compound; symmetry; case; theory; remark; result
CrV4N5; R-3m; at 8 GPa; PBEsol; -; "mean density of states in a window of roughly ±0.2 eV centred on EF 0.730 states/eV per atom; spin polarisation in the vicinity of the Fermi level -1.36 %; maximum site-projected spin moment 1.982 μ_B"
ordered NaTa0.5Nb0.5O3; R3; -; revPBE; doubtful: it includes the strain energy of another functional's geometry; formation enthalpy -2.57 eV/atom